DFT results

Tl2GeOS2 (space group P-1) was studied in r2SCAN+rVV10, where its germanium electric field gradient (V_zz) equals 9.51 ×10²¹ V/m², its EFG asymmetry (Ge) equals 0.21, its magnitude of C_Q(Ge) equals 45.1 MHz, its highest nuclear quadrupole resonance frequency of germanium equals 7.48 MHz, its oxygen electric field gradient (V_zz) equals 8.86 ×10²¹ V/m² and its EFG asymmetry (O) equals 0.96.

monoclinic Y4CoSe2S (space group P2/m, #10) was studied in r2SCAN, where its max. atomic-sphere spin moment m_s equals 1.17 μB.

Within r2SCAN, Sc3Ni2IrAl3 (space group P-62m) is found to have a mean atoms-in-molecules (AIM) charge on Sc of 1.55 e, a mean atoms-in-molecules (AIM) charge on Ni of -2.26 e, a mean atoms-in-molecules (AIM) charge on Ir of -4.10 e and a mean atoms-in-molecules (AIM) charge on Al of 1.32 e.

Within r2SCAN+rVV10, TlPbI2Br (space group Cmcm) is found to have a mean atomic volume of 38.4 Å³ per atom.